DFT (r2SCAN) predicts that copper at the coincidence-lattice interface between the (110) face of Mo and the (0001) face of Ru (most stable solute site, one solute atom every 1.05 nm², 15:16 match of surface cells, rotated 24.7°, Ru strained 3% and 0.9% in-plane) (remark: an idealized interface, with no sites tried inside the Ru) has a shortest Cu-Ru distance from the solute of 2.53 angstrom, a shortest Cu-Mo distance from the solute of 2.58 angstrom, a net atomic charge of the Cu solute (Bader) of -0.37 e and a V_Voronoi of the Cu solute of 15.5 Å³.
DFT (r2SCAN) gives the Cu_Al substitution at the CSL Σ9 (221)[1-10] symmetric tilt boundary in RuAl (CsCl structure) (most stable site, solute coverage of 1 atom per 0.80 nm²) a shortest Cu-Ru distance from the solute of 2.53 angstrom, a shortest Cu-Al distance from the solute of 2.62 angstrom, a net atomic charge of the Cu solute (Bader) of -0.03 e, a local magnetic moment of the Cu solute from Hirshfeld analysis of 0.00 Bohr magnetons and a V_Voronoi of the Cu solute of 14.0 Å³.